DFT results

Q: What does HSE06 give for AlBN2 (#8) (under biaxial strain of +0.75% in the (001) plane)?
A: The computed lowest direct bandgap is 4.795 eV.

Q: What does BLYP give for RhCu (I41/amd)?
A: The average volume per atom is 14 A^3/atom.

Q: What does HISS give for Cu2ZnZrS2Te2 (#42) (under 4 GPa pressure)?
A: The computed bandgap is 2.0 eV.

Q: What does r2SCAN give for Ga2SSe2 (#109)?
A: The crystallographic density Dx is 3.957 g cm⁻³, the nearest-neighbor distance averaged over all atoms is 2.306 Å, the unit cell dimension a is 7.006 Å, the c-axis lattice parameter is 11.27 Å and the mean Ga–neighbor distance (4 nearest neighbors) is 2.398 Å.